Simulation summary

HSE06 predicts that the K₂CdSbH(010) surface [P2₁/m, #11] (d_slab = 9.6 Å) has a calculated smallest valence-to-conduction band gap at the same k-point of 1.971 eV.

HSE06 predicts that the KAlS₂(001) surface [C2/c, #15] (d_slab = 5.1 Å) (remark: doubtful: the cells may differ in a second way, such as a distortion that only some of them made, so their differences needn't come from the stated change) has a calculated smallest valence-to-conduction band gap at the same k-point of 3.827 eV.